DFT results

According to DD-PBE0 on HSE06 geometries, the Si-Ti pair (Si_Al–Ti_Al) in AlN (charge -1, spin 3/2, about C1 symmetry, nucleus: Al with 4 N at 1.80 to 1.90 Å, 3.19 Å from the atom with the most spin) has a quadrupole coupling eQVzz/h of ²⁷Al of -5.82 MHz and a net spin on the atom (in its Voronoi cell) of 0.017 electrons.

At the hybrid DFT (HSE06) level, the Mg-vacancy pair (Mg_Al–V_O) in θ-Al₂O₃ (charge 0, spin 1/2, on the O site with 3 Al at a mean 1.83 Å and the Al site with 6 O at a mean 1.93 Å, about C1 symmetry, nucleus: Al with 5 O at 1.85 to 1.91 Å, 3.45 Å from the atom with the most spin) (remark: this charge is never the stable one) shows a quadrupole coupling eQVzz/h of ²⁷Al of 8.96 MHz, a field-gradient asymmetry η of 0.23, a net spin on the atom (in its Voronoi cell) of 0.118 electrons, a net s spin on the atom (in its PAW sphere) of 0.005 electrons, a net p spin on the atom (in its PAW sphere) of 0.011 electrons and a net d spin on the atom (in its PAW sphere) of 0.006 electrons.